Simulation summary

* CoPt₃ (C2/m): DFT (r2SCAN) minimum first-shell coordination distance d_min of Pt 2.687 Å, longest Pt bond length in the first coordination shell 2.774 Å
* RhPt₅ (C2/m): DFT (r2SCAN) minimum first-shell coordination distance d_min of Pt 2.741 Å, longest Pt bond length in the first coordination shell 2.804 Å
* CoPt₂Ni (P2/m): DFT (r2SCAN) minimum first-shell coordination distance d_min of Pt 2.637 Å, longest Pt bond length in the first coordination shell 2.709 Å